First-principles data

With r2SCAN ΔSCF on r2SCAN+rVV10 geometries, we obtain for a Zr atom (in C9H17N2Zr; bonded to 2 N and 5 C, and to 2 O of the surface) of the adsorbed product of the step O-H* + ZrCp(NMe2)3 → O-Zr(C5H5)(NMe2)2* + HNMe2 on amorphous HfO2 bearing 6.7 OH groups per square nanometer (coverage 0.84 per nm²) (remark: not checked against measurements; one small patch, and a learned potential made the glass; the product may have lower forms; less sure for a transition metal in a compound) a ΔEB(Zr 3d5/2) referenced to Zr bonded to 3 N and 5 C in gas-phase CpZr(NMe2)3 of -0.01 eV, an initial-state part of the Zr 3d5/2 shift (relative to Zr bonded to 3 N and 5 C in gaseous ZrCp(NMe2)3) of 0.72 eV and a final-state (screening) part of the Zr 3d5/2 shift (relative to Zr bonded to 3 N and 5 C in gaseous ZrCp(NMe2)3) of -0.73 eV.
Calculations on a surface Zr atom (bonded to 5 O, and to O of the adsorbate; 1.2 Å below the adsorbate-free surface's top heavy atom; one of 2 alike) beside reacted MoO2Cl2 (split into ClMoO2 (on O and Zr) and Cl (on Zr)) on bare, unpassivated (001) surface of the monoclinic polymorph of ZrO2 (coverage 0.93 per nm²) with r2SCAN ΔSCF on r2SCAN+rVV10 geometries (remark: its lab check passed, but had no case like this; the surface is metastable, as it has a lower form; other products may be lower; less sure for a transition metal in a compound) yield a XPS chemical shift of Zr 3d5/2 from the substrate component of 0.03 eV, a Zr 3d5/2 initial-state shift vs. the substrate line of -0.16 eV and a final-state contribution to the Zr 3d5/2 core-level shift relative to the substrate peak of 0.19 eV.
With r2SCAN ΔSCF on r2SCAN+rVV10 geometries, we obtain for a Zr atom (in Cl3Zr; bonded to 3 Cl, and to 3 O of the surface) of the adsorbed product of the step O-H* + ZrCl4 → O-ZrCl3* + HCl on hydroxylated wurtzite ZnO(10-10) (OH_t 3.0 nm⁻², OH_br 3.0 nm⁻², H2O 3.0 nm⁻²) (coverage 0.75 per nm²) (remark: not checked against measurements; the product may have lower forms; less sure, as electrons probably drifted into a level that the hole pulls down; less sure for a transition metal in a compound) a Zr 3d5/2 BE shift from Zr with 4 bonded Cl neighbors in ZrCl4 vapor of -2.47 eV and a core-hole screening part of the Zr 3d5/2 CLS relative to Zr coordinated to 4 Cl in an isolated ZrCl4 molecule of -1.17 eV.
Calculations on a Zr atom (in C4H12N2Zr; bonded to 2 N, and to 3 O of the surface) of the adsorbed product of the step O-H* + O-Zr(NMe2)3* → (O)2Zr(NMe2)2* + HNMe2 (earlier: Zr(NMe2)4 binds at O-H and loses NMe2 as HNMe2) on amorphous InGaZnO4 bearing 6.9 OH groups per square nanometer (coverage 0.86 per nm²) with r2SCAN ΔSCF on r2SCAN+rVV10 geometries (remark: not checked against measurements; one small patch, and a learned potential made the glass; the surface is metastable, as it has a lower form; the product may have lower forms; less sure for a transition metal in a compound) yield a Zr 3d5/2 BE shift from Zr bonded to 4 N in gaseous Zr(NMe2)4 of 0.11 eV, an initial-state part of the Zr 3d5/2 shift (relative to Zr bonded to 4 N in gaseous Zr(NMe2)4) of 0.73 eV and a final-state (screening) part of the Zr 3d5/2 shift (relative to Zr bonded to 4 N in gaseous Zr(NMe2)4) of -0.62 eV.